Cu₁₁Hg₄Si₅Te₂₀ in I4̄2m, tetragonal by r2SCAN meta-GGA => calculated band gap 0.00 eV